Computed values

With HISS, we obtain for a vacant N site in sinoite (N$_2$OSi$_2$) (total magnetic moment 0 μB for q = +1 and 1 μB for q = 0) (remark: the same atoms are lower as another defect; this method missed its lab check) a (0/+) donor level above the valence band of 3.51 eV and a (0/+) donor level below the conduction band of 3.92 eV.
With HSE06 ΔSCF on r2SCAN geometries, we obtain for a Ga atom (neighbours O at 1.83, 1.84, 1.88 and 1.88 Å; nearest metal Zn at 2.85 Å) in amorphous In-Ga-Zn oxide (In:Ga:Zn = 1:3:2) (defect-free, quenched sample 1) (remark: not checked against measurements; a learned potential made the glass) a Ga 2p XPS binding energy shift vs. the mean over Ga atoms in the defect-free film of 0.12 eV.
Calculations on the reaction Cl* + H* → HCl(g) (recombinative desorption) at the two atoms of one dimer (Ge-Cl and Ge-H) on Ge-terminated Si(001)-(2×1), clean apart from the reaction site, with Ge as the top atomic layer (lateral cell area of 2.36 nm²) with transition-state theory on rev-vdW-DF2//r2SCAN+rVV10 (remark: r2SCAN+rVV10 missed its lab check on barriers; the products lie above the transition state) yield a log10 of k in 1/s for the activated step at a temperature of 400 °C of 2.8, a log10 of k in 1/s for the activated step at a temperature of 600 °C of 5.2, a log10 of k in 1/s for the activated step at a temperature of 800 °C of 6.7 and a log10 of k in 1/s for the activated step at a temperature of 1000 °C of 7.7.
Calculations on monolayer WS$_2$ with an adsorbed Rh_6 cluster (unreacted on the surface) with rev-vdW-DF2 (remark: the same calculation in r2SCAN+rVV10 missed its lab check; the program warned about an electronic state; the flat form isn't level) yield an energy of the heaped or upright form less the flat-lying form of -0.79 eV.